{"compound": "amorphous WO3 slab with a surface OH density of 4.1 per nm², modeling the native oxide on tungsten", "system": "bis(2,4-dimethylpentadienyl)ruthenium adsorbed, simulation cell cross-section 1.46 nm²", "method": "transition-state theory on HSE06-D3(BJ)//r²SCAN+rVV10", "remark": "not checked against measurements; one patch of a glass that a learned potential made", "molecular desorption activation energy from the local Arrhenius slope at 250 °C [eV]": 1.10, "log10(k_des/s⁻¹) for molecular desorption at 150 °C": 4.8, "log10(k_des/s⁻¹) for molecular desorption at 250 °C": 7.3, "log10(k_des/s⁻¹) for molecular desorption at 350 °C": 9.0, "log10(k_des/s⁻¹) for molecular desorption at 450 °C": 10.2}
{"compound": "Ru(0001) with 1.0 O/nm² on the terrace", "system": "etch step *RuO3 + *O → RuO4(g) (the Ru is an adatom, and takes O from the terrace), 1.01 nm^2 surface supercell", "method": "r²SCAN+rVV10", "remark": "the saddle may be that of another motion", "ΔZPE‡ [eV]": -0.06}
{"compound": "ZrO2:Mg (Pca2₁, 3.12% cation-site substitution, 1.56% of O sites vacant for charge balance)", "system": "(001) thin film under +1% biaxial strain, one quasirandom Zr31MgO63 supercell", "method": "r2SCAN", "remark": "not checked against measurements", "a [Å]": 5.330, "unit-cell parameter b [Å]": 5.121, "c lattice parameter [Å]": 5.079}
{"compound": "clean InAs(110) surface", "system": "reaction Be (adatom) + In (top layer) → Be (top layer) + In (adatom) (an adatom's exchange into the top layer), periodic surface cell, 1.57 nm²", "method": "transition-state theory on r²SCAN+rVV10", "remark": "not checked against measurements", "lg(k/s⁻¹) at 400 °C": 10.6, "lg(k/s⁻¹) at 550 °C": 11.0, "lg(k/s⁻¹) at 700 °C": 11.2}
{"compound": "Si(100)-(2×1), with one NH2 and one H on each dimer, and every NH2 on the same side of the row", "system": "surface N atom (bonded to 2 H and Si, and to Si of the adsorbate; donating an H bond to N; 0.1 Å below the adsorbate-free surface's top heavy atom) beside intact adsorbed SiHCl3, coverage 0.85 per nm²", "method": "PBEsol ΔSCF on r²SCAN+rVV10 geometries", "remark": "its lab check passed, but had no case like this", "N 1s binding energy (referenced to the vacuum level of the adsorbate-free surface, calibrated to one measured line) [eV]": 403.26}
{"compound": "hexagonal MoTe2 (2H, P63/mmc) with 12.5% Nb occupancy of the Mo site (1.6×10²¹ Nb atoms/cm³)", "system": "layered bulk, neutral dopants in a periodic supercell, undoped r2SCAN+rVV10 lattice parameters, without SOC", "method": "LAK on r²SCAN+rVV10 geometries", "remark": "the same calculation in HSE06 missed its lab check", "hole optical effective mass along c from the rigid bands of the pristine host at equal carrier density [m_0]": 2.60, "m*_opt ⊥ c (rigid-band model of the undoped host at the same hole density) [m_0]": 1.12}
{"compound": "RuCp2 adsorbed on fluorinated wurtzite ZnO(10-10), with 11.9 F per nm²", "system": "coverage 0.75 × 10¹⁴ cm⁻², molecular state", "method": "r²SCAN+rVV10", "remark": "the surface is metastable, as it has a lower form; a bond of the surface opens", "closest bonding distance of adsorbate Ru to surface Zn [Å]": 2.60, "largest change in ruthenium-carbon bond length on adsorption [Å]": 0.052, "largest change in C–C bond distance upon adsorption [Å]": 0.011}
{"compound": "reaction Al(acac)* → Al* + acac* on Al/Rh-terminated RhAl(110)", "system": "acac: acetylacetonate", "method": "rev-vdW-DF2", "remark": "this method puts whole depositions too far uphill", "energy change of the surface reaction, each species adsorbed on its own [eV]": 1.45}
{"compound": "gas-phase dissociation Rh(acac)(CO)⁻ → Rh(CO) + acac⁻", "system": "acac: acetylacetonato", "method": "ωB97M-V//ωB97X-D3(BJ)", "remark": "not checked against measurements", "dissociation energy at 0 K [eV]": 2.04}
{"compound": "amorphous SiO2 with 4.1 OH per nm²", "system": "reaction [C4H9O3P]H* + MoO2Cl2 → [C4H9O3P]MoO2Cl* + HCl at a full inhibitor layer of butylphosphonic acid (bound by BuPO3H2 + OH* → PC4H10O3* + H2O; 3.4 per nm²), 1.45 nm² cell, gas at 10 Pa", "method": "transition-state theory on rev-vdW-DF2//r²SCAN+rVV10", "remark": "not checked against measurements; a chelated product may be lower; one patch of a glass that a learned potential made; the slab has a lower form; with estimated vibrations", "log10 of the site-normalised net rate (s⁻¹) at 250 °C, parallel reactions not considered": 1.0, "log10 of the site-normalised net rate (s⁻¹) at 400 °C, parallel reactions not considered": 0.7, "log10 of the site-normalised net rate (s⁻¹) at 550 °C, parallel reactions not considered": 0.5}
{"compound": "3C-SiC", "system": "B-B pair (B_Si–B_Si), lowest-energy configuration for each charge state", "method": "DD-r²SCAN", "remark": "not checked against measurements", "relaxation volume ΔV_rel of the 0 charge state [Å³]": -9.5, "(dE_f/dε_∥)_min over orientations, (001) biaxial strain, tension positive, q = 0 [meV/%]": 168, "biaxial strain coefficient of the defect formation energy ((001) plane, tensile positive), highest value over all orientations, charge state 0 [meV/%]": 228, "lowest slope of formation energy vs. tensile strain among defect orientations, uniaxial stress along [110], charge 0 [meV/%]": 37, "highest slope of formation energy vs. tensile strain among defect orientations, uniaxial stress along [110], charge 0 [meV/%]": 141}
{"compound": "MoO2Cl2 adsorbed on bare MgO(100)", "system": "coverage 0.71 per nm², intact", "method": "r²SCAN+rVV10", "remark": "a bond of the surface opens", "closest bonding distance of adsorbate Cl to surface Mg [Å]": 2.56, "closest bonding distance of adsorbate O to surface Mg [Å]": 2.13, "closest bonding distance of adsorbate Mo to surface O [Å]": 1.97, "largest change in molybdenum-chlorine bond length on adsorption [Å]": 0.202, "largest change in molybdenum-oxygen bond length on adsorption [Å]": 0.048}